an isolated pair of neutral Cr and Sr atoms, lowest electronic state found, spin-unrestricted / scalar-relativistic CCSD(T) (remark: less sure, as one determinant describes the pair poorly; unlike r2SCAN's) / net unpaired electron count at an internuclear distance of 1.5 Å: 2
an isolated pair of neutral Be and Y atoms, lowest electronic state found, spin-unrestricted / scalar-relativistic r2SCAN / net unpaired electron count at an internuclear distance of 2.4 Å: 3
pair of neutral N and Pt atoms in vacuum, lowest state identified, spin-unrestricted SCF / scalar-relativistic r2SCAN / net unpaired electron count at an internuclear distance of 1.1 Å: 1 / net unpaired electron count at an internuclear distance of 1.2 Å: 1 / net unpaired electron count at an internuclear distance of 1.3 Å: 1 / net unpaired electron count at an internuclear distance of 1.4 Å: 1 / net unpaired electron count at an internuclear distance of 1.5 Å: 1
isolated system of two neutral zinc atoms, lowest state identified, spin-unrestricted SCF / scalar-relativistic r2SCAN / net unpaired electron count at an internuclear distance of 2.2 Å: 0.00 / net unpaired electron count at an internuclear distance of 2.4 Å: 0.00 / net unpaired electron count at an internuclear distance of 2.6 Å: 0.00 / net unpaired electron count at an internuclear distance of 2.8 Å: 0.00
pair of neutral H and S atoms in vacuum, lowest state identified, spin-unrestricted SCF / scalar-relativistic r2SCAN / net unpaired electron count at an internuclear distance of 0.05 Å: 1 / net unpaired electron count at an internuclear distance of 0.07 Å: 1 / net unpaired electron count at an internuclear distance of 0.1 Å: 1 / net unpaired electron count at an internuclear distance of 0.125 Å: 1 / net unpaired electron count at an internuclear distance of 0.15 Å: 1 / net unpaired electron count at an internuclear distance of 0.2 Å: 1
pair of neutral Si and Fe atoms in vacuum, lowest state identified, spin-unrestricted SCF / scalar-relativistic Hartree-Fock (remark: unlike r2SCAN's) / net unpaired electron count at an internuclear distance of 1 Å: 4 / net unpaired electron count at an internuclear distance of 1.1 Å: 4 / net unpaired electron count at an internuclear distance of 1.2 Å: 6 / net unpaired electron count at an internuclear distance of 1.3 Å: 6 / net unpaired electron count at an internuclear distance of 1.4 Å: 4 / net unpaired electron count at an internuclear distance of 1.5 Å: 4
pair of neutral Se and W atoms in vacuum, lowest state identified, spin-unrestricted SCF / scalar-relativistic r2SCAN / net unpaired electron count at an internuclear distance of 0.8 Å: 0.00 / net unpaired electron count at an internuclear distance of 0.9 Å: 0.00 / net unpaired electron count at an internuclear distance of 1 Å: 0.00 / net unpaired electron count at an internuclear distance of 1.1 Å: 0.00 / net unpaired electron count at an internuclear distance of 1.2 Å: 2 / net unpaired electron count at an internuclear distance of 2.2 Å: 4
pair of neutral B and Cd atoms in vacuum, lowest state identified, spin-unrestricted SCF / scalar-relativistic r2SCAN / net unpaired electron count at an internuclear distance of 1.5 Å: 3 / net unpaired electron count at an internuclear distance of 1.6 Å: 3 / net unpaired electron count at an internuclear distance of 1.8 Å: 1 / net unpaired electron count at an internuclear distance of 2 Å: 1 / net unpaired electron count at an internuclear distance of 2.2 Å: 1
an isolated pair of neutral Br and Y atoms, lowest electronic state found, spin-unrestricted / scalar-relativistic MP2 (remark: unlike r2SCAN's) / net unpaired electron count at an internuclear distance of 1 Å: 0.00 / net unpaired electron count at an internuclear distance of 1.4 Å: 0.00
an isolated pair of neutral Te and W atoms, lowest electronic state found, spin-unrestricted / scalar-relativistic Hartree-Fock (remark: unlike r2SCAN's) / net unpaired electron count at an internuclear distance of 0.45 Å: 2 / net unpaired electron count at an internuclear distance of 1.4 Å: 6 / net unpaired electron count at an internuclear distance of 1.5 Å: 6 / net unpaired electron count at an internuclear distance of 1.6 Å: 4 / net unpaired electron count at an internuclear distance of 1.8 Å: 4 / net unpaired electron count at an internuclear distance of 2 Å: 4
pair of neutral Mn and Rb atoms in vacuum, lowest state identified, spin-unrestricted SCF / scalar-relativistic ωB97M-V (remark: unlike r2SCAN's) / net unpaired electron count at an internuclear distance of 0.35 Å: 2 / net unpaired electron count at an internuclear distance of 1.4 Å: 2 / net unpaired electron count at an internuclear distance of 3 Å: 6
an isolated pair of neutral Na and In atoms, lowest electronic state found, spin-unrestricted / scalar-relativistic r2SCAN / net unpaired electron count at an internuclear distance of 0.5 Å: 0.00 / net unpaired electron count at an internuclear distance of 0.6 Å: 0.00 / net unpaired electron count at an internuclear distance of 0.7 Å: 0.00 / net unpaired electron count at an internuclear distance of 0.8 Å: 0.00 / net unpaired electron count at an internuclear distance of 0.9 Å: 4 / net unpaired electron count at an internuclear distance of 1 Å: 2